DFT results

| Formula | Case | Method | Remark | Initial-state Ga 1s binding-energy shift (relative to its element's mean in the defect-free film) [eV] | Initial-state Ga 1s binding-energy shift (relative to the same atom without the defect) [eV] |
|---|---|---|---|---|---|
| amorphous InGaZnO4 (cooled at 3 K/ps) | Ga atom (bonded to 4 O; 3.83 Å from the defect) at interstitial H (charge -1; as a hydroxyl; nearest metals Ga at 2.4 Å, Zn at 2.6 Å, Ga at 2.6 Å, In at 2.7 Å and In at 2.9 Å) | r2SCAN meta-GGA | not checked against measurements; a learned potential made the glass; metals trap two of the electrons, and in HSE06 such forms are almost never as stable as charge +1; includes a lasting rearrangement of the glass; without the cell's charged background, about 0.2 eV higher per unit of positive charge; with the core hole its sign may differ | -0.27 | -0.24 |